Calculated properties

Calculations on Au<sub>2</sub>Sc<sub>3</sub>CsTe<sub>6</sub> (space group C2/m) (uniaxial strain ε = -1.5% along [010]) with SevenNet-0 (machine-learned potential) yield an E(ε) − E(0) of 0.774 meV atom⁻¹ and a uniaxial stress (+ tensile, − compressive) of -0.522 GPa.

With GFN1-xTB (tight binding), we obtain for ordered AlP<sub>0.75</sub>As<sub>0.25</sub> (space group Cm) (+1.2% (001) biaxial strain) an E(ε) − E(0) of 2.188 meV atom⁻¹ and an avg. in-plane stress (+ = tension) of 1.345 GPa.

With PET-OMat-S (machine-learned potential), we obtain for Ag<sub>3</sub>Ta (space group Pm-3m) (uniaxial strain ε = +3% along [111]) an E(ε) − E(0) of 5.003 meV atom⁻¹ and a uniaxial stress (+ tensile, − compressive) of 2.995 GPa.

Calculations on Al<sub>2</sub>InN<sub>3</sub> (space group P3m1) (-4.5% (0001) biaxial strain) with LDA yield an E(ε) − E(0) of 62.54 meV atom⁻¹ and an avg. in-plane stress (+ = tension) of -20.24 GPa.

Calculations on C<sub>3</sub>Si (space group P3m1) (under +2.4% shear between [0001] and [1-100]) with GFN1-xTB (tight binding) yield an E(ε) − E(0) of 2.721 meV atom⁻¹ and a τ of 4.370 GPa.

With MACE-MPA-0 (machine-learned potential), we obtain for InCu7O4 (space group C2/m) (-2% biaxial strain in the (001) plane) an E(ε) − E(0) of 1.741 meV atom⁻¹ and an avg. in-plane stress (+ = tension) of -0.961 GPa.

Calculations on ordered Sn<sub>0.5</sub>Ge<sub>0.5</sub>O (space group P4/nmm) (+1.5% (001) biaxial strain) with rev-vdW-DF2 yield an E(ε) − E(0) of 3.850 meV atom⁻¹ and an avg. in-plane stress (+ = tension) of 2.702 GPa.

Calculations on ordered CdS<sub>0.6</sub>Se<sub>0.4</sub> (space group R3m) ((0001)-plane biaxial strain: +2%, cell clamped out of plane) with Stillinger-Weber (force field) yield an E(ε) − E(0) of 9.027 meV atom⁻¹ and an avg. in-plane stress (+ = tension) of 2.688 GPa.

With PBE+D3(BJ), we obtain for ScLiS<sub>2</sub> (space group P3m1) (+1% (0001) biaxial strain) an E(ε) − E(0) of 0.884 meV atom⁻¹ and an avg. in-plane stress (+ = tension) of 0.773 GPa.

With PET-OMat-S (machine-learned potential), we obtain for NbZrHf<sub>2</sub>O<sub>8</sub> (space group Amm2) (uniaxial ε_[100] = +1.5%, ε<sub>⊥</sub> = 0) an E(ε) − E(0) of 2.679 meV atom⁻¹ and a uniaxial stress (+ tensile, − compressive) of 5.105 GPa.

With SevenNet-0 (machine-learned potential), we obtain for Cu<sub>6</sub>AgCo (space group P4/mmm) (-1% (001) biaxial strain) an E(ε) − E(0) of 0.813 meV atom⁻¹ and an avg. in-plane stress (+ = tension) of -1.062 GPa.

Calculations on Sn<sub>5</sub>SbAs<sub>6</sub> (space group Cm) (-1% (100) biaxial strain) with vdW-DF-cx (remark: doubtful: it includes the strain energy of another functional's geometry) yield an E(ε) − E(0) of -2.477 meV atom⁻¹.